DFT results

amorphous In-Zn-O with In:Zn = 5:1, O atom (bonded to 2 In and 2 Zn at 2.00 to 2.50 Å), defect-free, melt-quenched sample 7 by r2SCAN with semicore states (remark: such values missed their lab check; a learned potential made the glass) -> C_Q(¹⁷O) 2.63 MHz
amorphous 5:1:6 indium-gallium-zinc oxide, O atom (bonded to 3 In and 1 Zn at 1.97 to 2.21 Å), defect-free, melt-quenched sample 7 by LAK on r2SCAN geometries (remark: such values missed their lab check; a learned potential made the glass; the sign means little, as η is near 1) -> C_Q(¹⁷O) -1.60 MHz
amorphous Ga2O3, O atom (bonded to 2 Ga at 1.84 to 1.90 Å), defect-free, quenched sample 5 by LAK on r2SCAN geometries (remark: such values missed their lab check; a learned potential made the glass; the sign means little, as η is near 1) -> C_Q(¹⁷O) 4.87 MHz
amorphous 3:1:1 indium-gallium-zinc oxide, O atom (bonded to 2 In and 1 Ga at 1.78 to 2.18 Å), defect-free, melt-quenched sample 5 by LAK on r2SCAN geometries (remark: such values missed their lab check; a learned potential made the glass) -> C_Q(¹⁷O) 4.07 MHz
amorphous 3:2:1 indium-gallium-zinc oxide, O atom (bonded to 2 In, 1 Ga and 1 Zn; 2.83 Å from the defect) at interstitial H (charge -1; as a hydroxyl; nearest metals In at 2.6 Å, Zn at 2.6 Å, In at 2.7 Å, Ga at 2.8 Å and Ga at 3.0 Å) by DFT-r2SCAN (remark: such values missed their lab check; a learned potential made the glass; it may ionize in a larger cell; metals trap two of the electrons, and in HSE06 such forms are almost never as stable as charge +1) -> C_Q(¹⁷O) -2.26 MHz, EFG asymmetry parameter η 0.48
amorphous Ga-Zn oxide (Ga:Zn = 5:1), O atom (bonded to 2 Ga and 1 Zn; 2.78 Å from the defect) at an O vacancy (charge 0; the missing O was bonded to 3 Ga; nearest metals Ga at 1.6 Å, Ga at 1.7 Å, Ga at 2.1 Å, Zn at 2.8 Å and Ga at 3.0 Å) by LAK on r2SCAN geometries (remark: such values missed their lab check; a learned potential made the glass) -> C_Q(¹⁷O) -6.03 MHz
amorphous 1:3:2 indium-gallium-zinc oxide, O atom (bonded to 2 Ga and 1 Zn; 2.94 Å from the defect) at an O vacancy (charge +2; the missing O was bonded to 1 In and 2 Ga; nearest metals In at 2.2 Å, Ga at 2.4 Å, Ga at 2.8 Å, Ga at 2.9 Å and Zn at 3.0 Å) by DFT-r2SCAN (remark: such values missed their lab check; a learned potential made the glass) -> C_Q(¹⁷O) 5.41 MHz, EFG asymmetry parameter η 0.09
amorphous In-Ga-O with In:Ga = 2:1, O atom (bonded to 2 In and 1 Ga; 3.47 Å from the defect) at an O vacancy holding one H (charge +1; as H on metal; the missing O was bonded to 1 In and 2 Ga; nearest metals In at 1.6 Å, Ga at 1.9 Å, Ga at 3.2 Å, In at 3.2 Å and Ga at 3.3 Å) by LAK on r2SCAN geometries (remark: such values missed their lab check; a learned potential made the glass; includes a lasting rearrangement of the glass) -> C_Q(¹⁷O) 4.85 MHz
amorphous In2O3, O atom (bonded to 4 In; 2.26 Å from the defect) at interstitial H (charge -1; as a hydroxyl; nearest metals In at 2.6 Å, In at 2.7 Å, In at 2.7 Å, In at 2.9 Å and In at 2.9 Å) by HSE06 on r2SCAN geometries (remark: such values missed their lab check; a learned potential made the glass; metals trap two of the electrons, and in HSE06 such forms are almost never as stable as charge +1; includes a lasting rearrangement of the glass; the sign means little, as η is near 1) -> C_Q(¹⁷O) -1.97 MHz
amorphous In-Zn oxide (In:Zn = 2:1), O atom (bonded to 3 In at 2.07 to 2.21 Å), defect-free, quenched sample 6 by LAK on r2SCAN geometries (remark: such values missed their lab check; a learned potential made the glass) -> C_Q(¹⁷O) 4.63 MHz
amorphous In-Ga-Zn oxide (In:Ga:Zn = 1:4:1), O atom (bonded to 1 In, 2 Ga and 1 Zn at 1.97 to 2.31 Å), defect-free, quenched sample 4 by r2SCAN with semicore states (remark: such values missed their lab check; a learned potential made the glass) -> C_Q(¹⁷O) 3.31 MHz
amorphous 1:1:2 indium-gallium-zinc oxide, O atom (bonded to 1 In, 1 Ga and 1 Zn; 2.75 Å from the defect) at an O vacancy (charge +2; the missing O was bonded to 1 Ga and 3 Zn; nearest metals Zn at 2.2 Å, Zn at 2.3 Å, Zn at 2.3 Å, Ga at 2.7 Å and Zn at 3.2 Å) by LAK on r2SCAN geometries (remark: such values missed their lab check; a learned potential made the glass) -> C_Q(¹⁷O) 3.00 MHz
amorphous In-Ga-Zn oxide (In:Ga:Zn = 10:1:1), O atom (of a hydroxyl; neighbours In at 2.14 Å (which has 6 O), In at 2.20 Å (5 O), In at 2.39 Å (6 O); H at 0.974 Å; 0.97 Å from the defect) at an O vacancy holding two H (charge +2; as one H on metal and a hydroxyl; the missing O was bonded to 2 In and 1 Ga; nearest metals Ga at 1.8 Å, In at 2.0 Å, In at 2.3 Å, In at 3.2 Å and In at 3.5 Å) by LAK on r2SCAN geometries (remark: such values missed their lab check; a learned potential made the glass) -> C_Q(¹⁷O) -6.39 MHz, EFG asymmetry parameter η 0.51
amorphous In-Ga oxide (In:Ga = 1:2), O atom (bonded to 2 In and 1 Ga at 1.84 to 2.09 Å), defect-free, quenched sample 8 by LAK on r2SCAN geometries (remark: such values missed their lab check; a learned potential made the glass) -> C_Q(¹⁷O) -4.47 MHz
amorphous Ga-Zn-O with Ga:Zn = 2:1, O atom (bonded to 3 Ga at 1.84 to 1.93 Å), defect-free, melt-quenched sample 8 by r2SCAN with semicore states (remark: such values missed their lab check; a learned potential made the glass) -> C_Q(¹⁷O) 5.14 MHz
amorphous 2:1:3 indium-gallium-zinc oxide, O atom (bonded to 2 In and 2 Zn at 1.98 to 2.22 Å), defect-free, melt-quenched sample 7 by r2SCAN with semicore states (remark: such values missed their lab check; a learned potential made the glass) -> C_Q(¹⁷O) -2.84 MHz
amorphous In-Zn-O with In:Zn = 1:5, O atom (bonded to 2 In and 2 Zn; 3.66 Å from the defect) at interstitial H (charge -1; as a hydroxyl; nearest metals Zn at 2.5 Å, Zn at 2.5 Å, Zn at 2.5 Å, Zn at 2.6 Å and Zn at 3.1 Å) by DFT-r2SCAN (remark: such values missed their lab check; a learned potential made the glass; it may ionize in a larger cell; metals trap two of the electrons, and in HSE06 such forms are almost never as stable as charge +1) -> C_Q(¹⁷O) 2.56 MHz, EFG asymmetry parameter η 0.17
amorphous In-Ga-Zn oxide (In:Ga:Zn = 1:3:6), O atom (bonded to 1 Ga and 3 Zn; 3.09 Å from the defect) (the higher in coupling of 2 such) at an O vacancy (charge 0; the missing O was bonded to 1 Ga and 3 Zn; nearest metals Zn at 1.4 Å, Ga at 1.6 Å, Zn at 2.4 Å, Zn at 2.6 Å and Zn at 3.3 Å) by LAK on r2SCAN geometries (remark: such values missed their lab check; a learned potential made the glass; includes a lasting rearrangement of the glass) -> C_Q(¹⁷O) 2.87 MHz
amorphous In-Ga-Zn oxide (In:Ga:Zn = 1:2:1), O atom (bonded to 1 In and 2 Ga at 1.84 to 2.39 Å), defect-free, quenched sample 6 by r2SCAN with semicore states (remark: such values missed their lab check; a learned potential made the glass) -> C_Q(¹⁷O) 5.41 MHz
amorphous 2:3:1 indium-gallium-zinc oxide, O atom (bonded to 3 Ga; 2.68 Å from the defect) at an O vacancy with one H 2.9 Å away (charge -1; as H on metal; the missing O was bonded to 2 In and 2 Ga; the metals nearest to the vacant site are Zn at 0.9 Å, In at 2.2 Å, In at 2.4 Å, Ga at 2.6 Å and Zn at 3.4 Å) by DFT-r2SCAN (remark: such values missed their lab check; a learned potential made the glass; metals trap two of the electrons, and in HSE06 such forms are almost never as stable as charge +1; the sign means little, as η is near 1) -> C_Q(¹⁷O) 4.38 MHz, EFG asymmetry parameter η 0.94
amorphous In-Zn-O with In:Zn = 1:2, O atom (bonded to 1 In and 2 Zn at 1.90 to 2.09 Å), defect-free, melt-quenched sample 4 by LAK on r2SCAN geometries (remark: such values missed their lab check; a learned potential made the glass) -> C_Q(¹⁷O) 4.24 MHz
amorphous Ga-Zn-O with Ga:Zn = 1:5, O atom (bonded to 2 Ga and 1 Zn; 3.62 Å from the defect) at interstitial H (charge -1; as H on metal; nearest metals Zn at 1.6 Å, Zn at 1.7 Å, Zn at 3.1 Å, Zn at 3.5 Å and Ga at 3.5 Å) by DFT-r2SCAN (remark: such values missed their lab check; a learned potential made the glass; usually not the lowest form at this charge; includes a lasting rearrangement of the glass) -> C_Q(¹⁷O) 5.22 MHz, EFG asymmetry parameter η 0.60
amorphous In-Zn oxide (In:Zn = 1:1), O atom (bonded to 3 In and 1 Zn at 1.98 to 2.48 Å), defect-free, quenched sample 7 by r2SCAN with semicore states (remark: such values missed their lab check; a learned potential made the glass) -> C_Q(¹⁷O) -1.48 MHz
amorphous Ga-Zn oxide (Ga:Zn = 1:2), O atom (bonded to 1 Ga and 3 Zn; 3.36 Å from the defect) at interstitial H (charge -1; as a hydroxyl; nearest metals Ga at 2.5 Å, Zn at 2.6 Å, Zn at 2.7 Å, Zn at 2.8 Å and Ga at 2.8 Å) by LAK on r2SCAN geometries (remark: such values missed their lab check; a learned potential made the glass; metals trap two of the electrons, and in HSE06 such forms are almost never as stable as charge +1) -> C_Q(¹⁷O) 3.05 MHz
amorphous In-Ga-O with In:Ga = 1:5, O atom (bonded to 1 In and 2 Ga; 2.83 Å from the defect) at an O vacancy with one H 3.2 Å away (charge -1; as H on metal; the missing O was bonded to 3 Ga; the metals nearest to the vacant site are Ga at 1.6 Å, In at 1.8 Å, Ga at 2.1 Å, Ga at 3.1 Å and Ga at 3.4 Å) by HSE06 on r2SCAN geometries (remark: such values missed their lab check; a learned potential made the glass; metals trap two of the electrons, and in HSE06 such forms are almost never as stable as charge +1) -> C_Q(¹⁷O) -6.36 MHz
InGaZnO₄ (amorphous, quench rate = 3 K/ps), O atom (bonded to 2 In and 1 Zn; 3.64 Å from the defect) at an O vacancy with one H 2.3 Å away (charge -1; as H on metal; the missing O was bonded to 2 In and 1 Ga; the metals nearest to the vacant site are Ga at 1.4 Å, In at 1.8 Å, In at 2.2 Å, Ga at 3.3 Å and Zn at 3.5 Å) by LAK on r2SCAN geometries (remark: such values missed their lab check; a learned potential made the glass; metals trap two of the electrons, and in HSE06 such forms are almost never as stable as charge +1) -> C_Q(¹⁷O) 4.01 MHz
amorphous In-Ga-Zn oxide (In:Ga:Zn = 4:1:1), O atom (bonded to 2 In and 2 Ga at 1.87 to 2.26 Å), defect-free, quenched sample 5 by LAK on r2SCAN geometries (remark: such values missed their lab check; a learned potential made the glass; the sign means little, as η is near 1) -> C_Q(¹⁷O) 0.84 MHz
amorphous Ga-Zn-O with Ga:Zn = 1:1, O atom (bonded to 2 Ga and 1 Zn; 3.74 Å from the defect) at an O vacancy (charge 0; the missing O was bonded to 1 Ga and 2 Zn; nearest metals Ga at 1.4 Å, Zn at 1.5 Å, Zn at 1.8 Å, Ga at 3.3 Å and Ga at 3.4 Å) by LAK on r2SCAN geometries (remark: such values missed their lab check; a learned potential made the glass) -> C_Q(¹⁷O) 4.92 MHz
amorphous In-Ga-O with In:Ga = 3:1, O atom (bonded to 4 In; 3.07 Å from the defect) at an O vacancy (charge 0; the missing O was bonded to 3 In and 1 Ga; nearest metals In at 1.5 Å, In at 2.4 Å, Ga at 2.5 Å, In at 2.6 Å and In at 2.8 Å) by DFT-r2SCAN (remark: such values missed their lab check; a learned potential made the glass; it may ionize in a larger cell; includes a lasting rearrangement of the glass) -> C_Q(¹⁷O) 2.74 MHz, EFG asymmetry parameter η 0.52